Computed values

Calculations on a neutral Te antisite on the Hg site (TeHg) in tetragonal ordered HgS0.5Te0.5 [P-4m2, #115] (in-plane strain: -0.5% biaxial, plane: (001), cell size: 32 atoms, μ_i = μ_i(pure element)) with SevenNet-0 (machine-learned potential) yield a formation energy of 0.32 eV.

Calculations on a neutral Nb vacancy defect (VNb) in trigonal ordered Ta0.5Nb0.5N [P-3m1, #164] (32-atom supercell, elemental reference states) with PET-OMat-S (machine-learned potential) yield a formation energy of 1.21 eV.

Calculations on a neutral Te antisite on the S site (TeS) in hexagonal WHfS2Te2 [P-6m2, #187] (24-atom supercell, elemental reference states) with PBE (remark: doubtful: it includes the strain energy of another functional's geometry) yield a formation energy of 1.44 eV.

With revPBE, we obtain for a neutral O vacancy defect (VO) (site 2 of 3) in orthorhombic ordered Si0.75Ge0.25O2 [Cmmm, #65] (24-atom supercell, elemental reference states) (remark: doubtful: it includes the strain energy of another functional's geometry) a formation energy of 4.08 eV.

Calculations on a neutral Ge vacancy defect (VGe) (next to 6 Pd and 3 Ti) in trigonal TiPdGe [P31m, #157] (27-atom supercell, elemental reference states) with PET-OMat-S (machine-learned potential) yield a formation energy of 1.25 eV.

With MACE-MPA-0 (machine-learned potential), we obtain for a neutral Li vacancy defect (VLi) (site 3 of 4) in trigonal ordered Na0.5Li0.5S [P3m1, #156] (48-atom supercell, elemental reference states) a formation energy of 1.92 eV.

With PBEsol, we obtain for a neutral Ga vacancy defect (VGa) in A15 Mo3Ga (32-atom supercell, Ga-rich conditions) a formation energy of 3.67 eV.

Calculations on a neutral B vacancy defect (VB) in trigonal AlBNP [P3m1, #156] (36-atom supercell, elemental reference states) with PBE+D3 (remark: doubtful: it includes the strain energy of another functional's geometry) yield a formation energy of 3.20 eV.